First-principles data

triclinic WBS<sub>4</sub> in P1
functional: HSE06+D3
magnetic moment per atom: 0.00 μB per atom

Ca2MnVO6 in P21/c
functional: DFT-r2SCAN
magnetic moment per atom: 0.20 μB per atom

monoclinic MnPt<sub>4</sub> in C2/m
functional: DFT-r2SCAN
magnetic moment per atom: 0.46 μB per atom

rhombohedral SmBr<sub>2</sub>F in R3m
functional: rev-vdW-DF2
remark: 4f moments left out
magnetic moment per atom: 0.00 μB per atom

monoclinic ZnScGaTiO<sub>6</sub> in P2/m
functional: DFT-r2SCAN
magnetic moment per atom: 0.00 μB per atom

orthorhombic ScAsS in Cmce
functional: DFT-r2SCAN
magnetic moment per atom: 0.00 μB per atom

monoclinic Co<sub>7</sub>AuAs<sub>16</sub>O<sub>48</sub> in C2/m
functional: r²SCAN+U
remark: the magnetic order is undecided
magnetic moment per atom: 0.03 μB per atom

monoclinic Pb<sub>3</sub>UO<sub>6</sub> in C2/c
functional: DFT-r2SCAN
magnetic moment per atom: 0.00 μB per atom

trigonal GdIn<sub>3</sub>Ga<sub>8</sub>F<sub>36</sub> in P321
functional: DFT-r2SCAN
remark: the magnetic order is undecided
magnetic moment per atom: 0.15 μB per atom

tetragonal Ti<sub>2</sub>AgCd in P4mm
functional: DFT-r2SCAN
magnetic moment per atom: 0.00 μB per atom

Mg2Rh3Sb2 in R3m
functional: r²SCAN+rVV10
magnetic moment per atom: 0.00 μB per atom

CsSc13Ti6Se10S22 in P2/m
functional: DFT-PBEsol
magnetic moment per atom: 0.00 μB per atom